Computed values

When the recoil ejection of N from the surface of initially bare Cu(111), then modified (added N: 6.1 per nm²) (kick along the outward normal to the N atom, which has 4 N-Cu bonds to the surface and lies 0.16 Å below the highest atom, 0.66 nm² cell at 0 K) is calculated with r²SCAN molecular dynamics (remark: this method missed its lab check on differences between elements' cohesive energies; from the kinematics of one elastic head-on hit from behind, so not a sputtering threshold), the min. He ion impact energy for threshold recoil is 8.71 eV, the min. Ne ion impact energy for threshold recoil is 6.22 eV, the min. Ar ion impact energy for threshold recoil is 7.83 eV, the min. Kr ion impact energy for threshold recoil is 12.3 eV, the min. Xe ion impact energy for threshold recoil is 17.3 eV and the lowest primary electron energy able to impart the threshold recoil is 37.1 keV. We ran r²SCAN molecular dynamics on the recoil ejection of Cl from the surface of initially bare cubic TaN(100), then modified (added Cl: 2.6 per nm²) (kick along the outward normal to the Cl atom, which has 1 Cl-Ta bond to the surface and is outermost, 0.77 nm² cell at 0 K) (remark: not checked against measurements; the fragment may still share charge with the slab where its flight was stopped; from the kinematics of one elastic head-on hit from behind, so not a sputtering threshold) and found that its min. He ion impact energy for threshold recoil is 12.3 eV, its min. Ne ion impact energy for threshold recoil is 4.87 eV, its min. Ar ion impact energy for threshold recoil is 4.52 eV, its min. Kr ion impact energy for threshold recoil is 5.39 eV, its min. Xe ion impact energy for threshold recoil is 6.72 eV and its lowest primary electron energy able to impart the threshold recoil is 68.2 keV.